Calculated properties

Pb4SnSe2Te3 (space group R-3m), +2.25% biaxial strain in the (0001) plane by GW (G₀W₀@r2SCAN) => theoretical Eg^dir 0.696 eV
triclinic Ag₄In₄Se₅S₃ (space group P1, no. 1), (001)-plane biaxial strain: +2% by r2SCAN => theoretical Eg^dir 0.638 eV